Crystal & Space group & System & Functional & Result \\
\hline
Rh$_{3}$Te$_{4}$ & C2/m & cell parameters taken from Ti$_{3}$Te$_{4}$ & DFT-LDA & DOS within ~0.2 eV of E$_{F}$ 0.473 states/eV per atom \\
Ir$_{7}$CoRu$_{4}$ & C2 & uniaxial [010] strain of -3.6% & DFT-LDA & DOS within ~0.4 eV of E$_{F}$ 0.988 states/eV per atom \\
BiPtSe & Pmn2$_{1}$ & under +2.25% shear between [001] and [100] & r2SCAN meta-GGA & DOS within ~0.2 eV of E$_{F}$ 0.525 states/eV per atom; total energy per atom referenced to zero strain 0.980 meV per atom; tangential stress 0.584 GPa \\
FeSnPb2O6 & R3 & - & r2SCAN meta-GGA & magnetization M 0.40 μ_B/atom \\
Ni$_{3}$Pd$_{2}$Co$_{2}$ & R3m & - & SevenNet-l3i5 (machine-learned potential) & lowest optical phonon frequency at Γ (imaginary shown as negative) 36.14 cm^-1 \\
Hf2VGe2 & P4/mbm & - & DFT-LDA & atomic volume 16.4 Å3/atom \\
AlRh$_{7}$ & Fm$\bar{3}$m & - & TPSS & DOS within ~0.2 eV of E$_{F}$ 0.978 states/eV per atom \\
PtNb & P4/nmm & - & MS-B86bl & enthalpy of formation -0.58 eV per atom \\
VAuF$_{6}$ & R$\bar{3}$ & - & TM & computed bandgap energy 0.61 eV \\
In$_{2}$Cu$_{2}$NiAuTi$_{2}$ & P$\bar{4}$m2 & cell parameters taken from Zr$_{2}$AuNiCu$_{2}$In$_{2}$ & HSE12s+SOC & DOS within ~0.2 eV of E$_{F}$ 0.267 states/eV per atom \\
Rb$_{2}$GeClBr$_{3}$ & Immm & cell parameters taken from Cs$_{2}$GeClBr$_{3}$ & DFT (PBEsol) & computed bandgap energy 1.20 eV \\
LiSc2BiO6 & R3 & R3 order with 12% unlike pairs & MACE-MPA-0 (machine-learned potential) & Voigt–Reuss–Hill shear modulus 38.19 GPa; Young's modulus (Voigt–Reuss–Hill average) 99.74 GPa; single-crystal elastic constant C11 173.8 GPa; single-crystal elastic constant C12 86.10 GPa; single-crystal elastic constant C13 41.58 GPa; single-crystal elastic constant C33 115.9 GPa \\